First-principles data

hcp Ca / DFT-LDA (remark: doubtful) / mean density of states in a window of roughly ±0.2 eV centred on EF 1.269 states/eV per atom